## TiCu4Al [Cmmm]
r2SCAN results
cell parameter a: 4.317 angstrom
b lattice parameter: 8.153 angstrom
c: 4.313 angstrom
ρ: 7.198 g cm⁻³
average nearest-neighbor distance ⟨dNN⟩: 2.519 angstrom